DFT results

bismuth scandium telluride (BiSc₃Te₂) [Immm, No. 71]; r2SCAN; shear modulus: 35 GPa; Young's modulus: 90 GPa
CaSc3Ni8 [R3m]; r2SCAN; shear modulus: 56 GPa; Young's modulus: 147 GPa
cadmium tin oxide (Cd₂Sn₃O₈) [P4₃32, No. 212]; r2SCAN; shear modulus: 31 GPa; Young's modulus: 85 GPa
silver mercury aluminum sulfide (AgHg₂AlS₄) [I4̄2m, No. 121]; r2SCAN; shear modulus: 17 GPa; Young's modulus: 47 GPa
magnesium manganese telluride (Mg₃MnTe₄) [P4̄3m, No. 215]; r2SCAN; shear modulus: 13 GPa; Young's modulus: 36 GPa
Fe2P-type Pd₂Ge; r2SCAN; shear modulus: 43 GPa; Young's modulus: 118 GPa
Sc-Zr-Ni-Sn compound ScZrNi₂Sn₂ [R3m, No. 160]; r2SCAN; shear modulus: 59 GPa; Young's modulus: 152 GPa
MgZr5N6 [C2/m]; r2SCAN; shear modulus: 164 GPa; Young's modulus: 403 GPa
Ta-V compound Ta₅V [Cmmm, No. 65]; r2SCAN; shear modulus: 64 GPa; Young's modulus: 172 GPa
In₂AsP [P4̄m2, No. 115]; r2SCAN; shear modulus: 31 GPa; Young's modulus: 81 GPa
potassium tantalum selenide (KTa₂Se₄) [Pm, No. 6]; r2SCAN+rVV10; shear modulus: 24 GPa; Young's modulus: 59 GPa
ZrAsH [P6̄m2, No. 187]; r2SCAN; shear modulus: 106 GPa; Young's modulus: 253 GPa
Na-Au-Sn compound Na₂Au₃Sn₅ [Cmc2₁, No. 36]; r2SCAN; shear modulus: 19 GPa; Young's modulus: 53 GPa
iridium germanide (Ir₃Ge₂) [Cmcm, No. 63]; r2SCAN; shear modulus: 99 GPa; Young's modulus: 263 GPa
terbium cobalt germanide (Tb₃Co₂Ge₇) [Cmmm, No. 65]; r2SCAN; shear modulus: 54 GPa; Young's modulus: 137 GPa
InAlSeS₂ [Cmc2₁, No. 36]; r2SCAN; shear modulus: 16 GPa; Young's modulus: 39 GPa